Calculated properties

## Zr in place of Hf at the 180° domain wall on (010) in polar orthorhombic (Pca21) Hf0.5Zr0.5O2, with the tetragonal pattern kept and the polar layers in register, cations ordered in planes that alternate along c, at +1% biaxial strain across the polar axis, charge 0, defect at (0, 0, 0) of the non-polar parent's cell, one defect per 53 Å² of wall, wall moving with oxygen staying in its cation tetrahedron
LDA on r²SCAN+rVV10 geometries results
remark: not checked against measurements; may be far too low, as this method favours a form midway through the step
easier-direction activation barrier for a domain-wall step across the defect: 0.102 eV
domain-wall step barrier through the defect, harder direction: 0.129 eV
clean-wall barrier for an equal wall area: 0.138 eV

## Sr_Pb at the 180° domain wall parallel to (110) in the tetragonal phase of PbTiO<sub>3</sub>, with a and b clamped to SrTiO3, charge 0, defect at (0, 0, 0) of the non-polar parent's cell, one defect per 91 Å² of wall
r²SCAN+rVV10 results
remark: not checked against measurements
easier-direction activation barrier for a domain-wall step across the defect: 0.293 eV
domain-wall step barrier through the defect, harder direction: 0.295 eV
E<sub>a</sub> for domain-wall motion past the defect (overall, easy direction): 0.435 eV
overall energy barrier for the domain wall to pass the defect, harder direction: 0.435 eV
clean-wall barrier for an equal wall area: 0.339 eV

## Zr in place of Zn at the 180° domain wall on (21-30) in wurtzite ZnO, an IDB* with a kink every 2½ cells, whose step moves those kinks, charge +2, one defect per 89 Å² of wall
LDA on r²SCAN+rVV10 geometries results
remark: not checked against measurements; uncorrected for its images' field, which can attract the wall
easier-direction activation barrier for a domain-wall step across the defect: 0.092 eV
domain-wall step barrier through the defect, harder direction: 0.094 eV
E<sub>a</sub> for domain-wall motion past the defect (overall, easy direction): 0.806 eV
overall energy barrier for the domain wall to pass the defect, harder direction: 0.806 eV